DFT results

r2SCAN+rVV10 gives α-OsP4 [P21/c] a shear modulus of 126 GPa and a modulus of elasticity of 306 GPa. r2SCAN gives SrMnN [P4<sub>2</sub>/mmc, tetragonal] a largest atomic magnetic moment of 3.09 Bohr magnetons, a magnetisation μ<sub>0M</sub> of 0.00 T, an absolute value of the spin polarization at E<sub>F</sub> of 0.0 % and a magnetic energy difference ΔE = E<sub>other</sub> − E<sub>FM</sub> (lowest-energy other order) of -180.3 meV per magnetic atom. DD-RSH-CAM with spin-orbit coupling gives bismuthinite (Bi<sub>2</sub>S<sub>3</sub>) an offset of the lowest direct gap above the band gap calculated with DD-RSH-CAM of 0.02 eV. r2SCAN+rVV10 predicts that K3BiCl6 [P42/m] has a magnetization M of 0.0 Bohr magnetons per atom. PBE gives VReF<sub>6</sub> [R-3, rhombohedral] a mean atomic volume of 15 Å^3/atom. r2SCAN gives Au3Zn [Pm-3m] a volumetric mass density of 16.36 g/cm³, a decomposition energy (negative if stable) of 25 meV/atom, an E<sub>coh</sub> of 3.06 eV atom⁻¹ and a total density of states (TDOS) at E<sub>F</sub> of 0.30 per eV per atom. HSEsol gives Li₂RbPS₄ [#121] an E<sub>f</sub> of -1.1 eV atom⁻¹. r2SCAN+rVV10 predicts that AgPb2YSe4 [C2/m] has a magnetization M of 0.0 Bohr magnetons per atom. r2SCAN+rVV10 gives Ba<sub>2</sub>SrBr<sub>6</sub> [P-3, trigonal] a mean atomic volume of 33 Å^3/atom. r2SCAN gives MnFeO2(OH)2 [P21] a calculated bandgap of 1.0 eV. PBE predicts that CsEuCl3 [Pm-3m] has an E<sub>f</sub> of -2.3 eV atom⁻¹. PBE gives Fe<sub>2</sub>NiPt [I-4m2, tetragonal] a magnetization M of 1.7 Bohr magnetons per atom. PBE gives B2 MoAl an E<sub>f</sub> of 0.1 eV atom⁻¹. r2SCAN+U gives SrFeBO4 [P63] an E<sub>f</sub> of -2.5 eV atom⁻¹. r2SCAN predicts that Ni<sub>4</sub>GaGe [Pmc2<sub>1</sub>, orthorhombic] has a K<sub>0</sub> of 191 GPa. HSE06 with spin-orbit coupling predicts that Cs<sub>3</sub>Sb<sub>7</sub> [R3m, rhombohedral] has a difference between the direct and fundamental band gaps (HSE06+SOC) of 0.10 eV and a spin–orbit lowering of the HSE06 gap E<sub>g</sub> of 0.00 eV. r2SCAN predicts that KEuO<sub>2</sub> [R-3m, rhombohedral] has a K<sub>0</sub> of 79 GPa. r2SCAN predicts that NaErP<sub>2</sub>S<sub>6</sub> [P-1, triclinic] has a mean atomic volume of 22 Å^3/atom. r2SCAN with independent particles and HSE06's gap, at long wavelengths predicts that RbZn<sub>4</sub>P<sub>3</sub> [P4/mmm, tetragonal] (gap: HSE06, wavelength: 589, thickness: 500) has a long-wavelength refractive index (IPA) of 2.97 and an independent-particle birefringence Δn in the long-wavelength limit of 0.131. r2SCAN gives Mg<sub>2</sub>CdB<sub>2</sub> [R-3m, rhombohedral] a shear modulus of 59 GPa and a modulus of elasticity of 144 GPa. r2SCAN gives LuZrOsCu [P4/nmm, tetragonal] an E<sub>f</sub> of -0.4 eV atom⁻¹. r2SCAN gives CsSbCl<sub>6</sub> [R-3m, rhombohedral] a volumetric mass density of 3.02 g/cm³. AFQMC on cohesion (with the RPA's size correction) gives As2O5 [C2/c] an AFQMC cohesive energy of 4.07 eV atom⁻¹ and a proportion of the cohesion energy arising from correlation effects of 60 %. When As2O5 (P212121) is measured, the cohesive energy is 4.32 eV per atom. PBE gives LiSrAlSb<sub>2</sub> [P2/m, monoclinic] a volumetric mass density of 4.28 g/cm³, a decomposition energy (negative if stable) of -10 meV/atom and an E<sub>coh</sub> of 3.07 eV atom⁻¹.